amorphous InGaZnO4 of low density (4.75 g/cm³), H atom (of a hydroxyl; nearest O at 0.968 and 2.65 Å; its O has Zn at 1.99 Å (which has 4 O), In at 2.12 Å (4 O), In at 2.54 Å (5 O)) at an O vacancy holding two H (charge +2; as one H on metal and a hydroxyl; the missing O was bonded to 1 In and 3 Zn; nearest metals Zn at 1.9 Å, In at 1.9 Å, Zn at 2.0 Å, Zn at 3.1 Å and Zn at 3.2 Å); LAK on r²SCAN geometries (remark: such values missed their lab check, which had only other elements; a learned potential made the glass); ²H QCC (C_Q): 0.295 MHz; η$_Q$: 0.06